Calculated properties

At the the study of doping limits (r²SCAN+rVV10, against HSE06's band edges) level, KY3S5 [No. 63] shows a p-type doping limit above the valence-band top of 0.83 eV and a n-type doping limit below the conduction-band bottom of -1.02 eV.